DFT results

Calculations on the reaction SiH3(NiPr2) → SiH3* + NiPr2* (dissociative adsorption) on bare monoclinic HfO2(-111) (1.31 nm² cell) with r²SCAN+rVV10 yield a highest occupied level of the slab relative to the vacuum level before the reaction of -6.86 eV, a vacuum-referenced LUMO level of the slab prior to the reaction of -2.34 eV and a change in the supercell dipole moment along the outward surface normal from the pre-reaction surface to the TS of 0.11 e Å.

Calculations on the reaction O-H* + O-Ge(OH)3* → (O)2Ge(OH)2* + H2O (condensation; following O-H* + GeCl4 → O-GeCl3* + HCl and then O-GeCl3* + H2O → O-GeCl2(OH)* + HCl and then O-GeCl2(OH)* + H2O → O-GeCl(OH)2* + HCl and then O-GeCl(OH)2* + H2O → O-Ge(OH)3* + HCl; the grafted Ge is bonded to one O of the surface) on a-SiO2 slab with a surface OH concentration of 4.1 per nm² (1.45 nm² cell) with r²SCAN+rVV10 (remark: one patch of a glass that a learned potential made) yield an E_HOMO (slab, vs. vacuum, after reaction, any gas product removed) of -8.28 eV, an E_LUMO of the reacted slab vs. vacuum (any gas-phase product removed) of -2.07 eV and a change in outward dipole moment per cell from the pre-reaction to the post-reaction surface (any gaseous product removed) of 0.17 e Å.

Calculations on the etch step (*Si)3SiBr + H2O(g) → (*Si)2SiBr(OH) + *SiH (H2O breaking the Si-Si back bond) on (111) surface of silicon with every outermost atom terminated by a single hydrogen atom (1.15 nm² cell) with r²SCAN+rVV10 (remark: its k-points omit Γ, so the gap may be too wide) yield a highest occupied level of the slab relative to the vacuum level before reaction of -5.25 eV, an E_LUMO − E_vac of the slab before reaction of -3.82 eV, a vacuum-aligned highest occupied level of the product slab, free of gaseous products of -5.13 eV and an E_LUMO − E_vac of the slab (after the step, any gaseous product desorbed) of -3.64 eV.

Calculations on the etch step ClF3(g) → ClF2 (on a further N) + F (on the site's own Si), with none of the surface's bonds parted (the first reaction of ClF3 near the Si-N back bond of (*N)SiF3; once the site has reacted with 2 HF) on a-Si3N4 (4.3 F nm⁻², 4.3 NH nm⁻²) (at a site with one Si that starts bonded to F at 1.57, F at 1.58, F at 1.58 and N at 1.67 Å, 1.16 nm² cell) with r²SCAN+rVV10 (remark: one patch of a glass that a learned potential made; one site of one small amorphous model; the surface is metastable, as it has a lower form) yield a highest occupied level of the slab relative to the vacuum level before reaction of -6.19 eV, an E_LUMO − E_vac of the slab before reaction of -1.97 eV, a Δμz per cell (TS − initial surface, z pointing out of the surface) of -0.55 e Å and a Hirshfeld partial charge on the reacting silicon in the transition state of 0.55 e.